HfMn₂Nb [I4/mmm]; r2SCAN; volume 17.0 Å³/atom
Mg₄Pd₂Rh [Cmmm]; r2SCAN; plasma frequency 4.71 eV; rms Fermi velocity 6.47 ×10⁵ m/s; resistivity times mean free path 15.5 ×10⁻¹⁶ Ω m²; lowest plasma frequency 4.57 eV; highest plasma frequency 4.81 eV; resistivity times mean free path along best axis 15.1 ×10⁻¹⁶ Ω m²